DFT results

Formula  Symmetry  Method  Average nearest-neighbor distance around Zr (CN = 2) [angstrom]  Average nearest-neighbor distance around Hf (CN = 2) [angstrom]
HfZr2C  C2/c  r²SCAN  2.290  2.261